Calculated properties

Compound & Symmetry & Case & Functional & Remark & Result \\
\hline
α-quartz SiO2 & P3221 & C on O's site next to F on O's site, net spin 1 μB at charge +2 and 0 μB at charge +1, in a metastable form at charge +1 & HISS & one charge is never the lowest (negative U); a lower electronic state was found; the pair isn't bound at some charges; such values missed their lab check & vertical emission energy for radiative electron capture at charge state +2 3.12 eV; vertical photoionisation energy for electron release from charge state +1 7.99 eV; vertical emission energy for radiative hole capture at charge state +1 0.98 eV; vertical photoionization energy for hole emission from charge state +2 5.85 eV \\
Pca2_1 Hf$_{0.5}$Zr$_{0.5}$O$_{2}$ (100) slab in vacuum (6 cation layers) & - & polar axis c, Hf and Zr in alternate planes, 1×2 cell, bare, doped with 1 La for Hf and 1 F for O per 51 Å² cell, dopants in the middle layers & r2SCAN+rVV10 & not checked against measurements & E$_{sol}$, La from hexagonal La$_{2}$O$_{3}$ and HF, monoclinic HfO$_{2}$ and H$_{2}$O given off -0.250 eV per La \\
clean θ-TaN(0001) (Ta-terminated) & - & ordered monolayer of the carboxylic acid C13H26O2 (R-COOH → RCOO* + ½ H2, R = dodecyl), 4.48 × 10¹⁴ molecules/cm², 1 per cell & r2SCAN+rVV10 on rev-vdW-DF2 geometries & not checked against measurements; the uncoated surface has a lower, rebuilt form; a carboxylate has bent over, and binds through its carbon too & reaction energy per molecule relative to the uncoated surface and gas-phase molecules (negative = favorable) -4.31 eV \\
gaseous Zr(OMe) & - & name: methoxozirconium & binary-encounter-Bethe (BEB) theory on G0W0 levels//ωB97X-D3(BJ) & not checked against measurements & k$_{ion}$ (Maxwellian electrons, k$_{BT}$ = 2 eV) 3.6e-15 m³/s; k$_{ion}$ (Maxwellian electrons, k$_{BT}$ = 3 eV) 1.3e-14 m³/s; k$_{ion}$ (Maxwellian electrons, k$_{BT}$ = 5 eV) 4.4e-14 m³/s; k$_{ion}$ (Maxwellian electrons, k$_{BT}$ = 10 eV) 1.3e-13 m³/s \\
Cu(111) clean surface & - & reaction MoF6 → MoF5* + F* (dissociative adsorption), surface supercell of 0.88 nm² & transition-state theory on rev-vdW-DF2//r2SCAN+rVV10 & r2SCAN+rVV10 missed its lab check on barriers; a higher saddle may lie on the way; its electronic state is in doubt; the path was followed in a higher electronic state & log10 k$_{ads}$→TS (k in s⁻¹) at 300 °C 1.9; log10 k$_{ads}$→TS (k in s⁻¹) at 400 °C 3.4 \\
gaseous In(CF3)3 & - & name: tris(trifluoromethyl)indium & binary-encounter-Bethe (BEB) theory on Hartree-Fock orbitals with an ωB97M-V threshold & not checked against measurements; its ionization threshold is unsure & electron energy at the peak of the ionisation cross section 124 eV \\
antipolar orthorhombic (Pbca) HfO2 with Y on 6.25% of the cation sites and Mo on 3.12% of the cation sites & - & stress-free, one quasi-random Hf29Y2MoO64 cell & r2SCAN+rVV10 & - & volume per cation site 33.13 Å^3 \\
NH$_{2}$NH adsorbate on Ru(10$\bar{1}$5) precovered with acetylacetonate (acac) at an areal density of 1.8 nm⁻² & - & 1.69 nm² cell, acac: acetylacetonate & optB88-vdW//rev-vdW-DF2 & the same calculation in rev-vdW-DF2 missed its lab check on clean surfaces; the clean surface's cell may differ in width & change in adsorbate binding energy from the clean surface (positive = weakened, negative = strengthened) -0.04 eV \\
β-Ga$_{2}$O$_{3}$ & C2/m & C-Si pair (CO–SiGa), charge -1, at a 4-fold site of O and a 4-fold site of Ga, Cs symmetry, local vibrational mode: the highest of 2, shared by the defect's C and Si & r2SCAN meta-GGA & - & fraction of the mode's kinetic energy localized on the defect's C atom 0.79; fraction of the mode's kinetic energy localized on the defect's Si atom 0.16 \\
wurtzite GaN & P63mc & Mn on Ga's site next to interstitial F, charge 0, spin 3/2, about Cs symmetry, nucleus: Ga with 4 N at 1.94 to 1.98 Å, 3.22 Å from the atom with the most spin, mean of 2 alike & HSE06 hybrid DFT & the isotropic part lacks core polarization & gallium-69 hyperfine parameter along the principal axis of weakest coupling 18.0 MHz; intermediate-magnitude principal value of the ⁶⁹Ga hyperfine tensor 18.1 MHz; principal value of A(⁶⁹Ga) with the greatest magnitude 21.5 MHz \\
beta-Si3N4 & P63/m & B on Si's site next to Hf on Si's site, charge 0, spin 1/2, about Cs symmetry, nucleus: N with 1 B at 1.59 Å, 1 Si at 1.76 Å and 1 Hf at 2.04 Å, with the most spin & PBEsol on HSE06 geometries & - & isotropic hyperfine parameter A$_{iso}$ of ¹⁴N 13.8 MHz; dipolar hyperfine coupling T of ¹⁴N (A∥ = A$_{iso}$ + 2T) 24.7 MHz; C$_{Q}$(¹⁴N) 2.81 MHz; N↑ − N↓ in the atom's Voronoi cell 0.503 electrons \\
wurtzite GaN with Lu on 33.3% of the cation sites & - & (0001) film at +2% biaxial strain, one quasi-random Ga32Lu16N48 cell, uniform polarization reversal through the layered hexagonal structure & DFT (PBEsol) & not checked against measurements & barrier height for polarization switching 232.5 meV per formula unit; E$_{reversed}$ − E$_{initial}$ (dopants fixed in place) 1.2 meV per formula unit; P$_{sp}$ (half the switching charge along c) 100.8 μC cm⁻² \\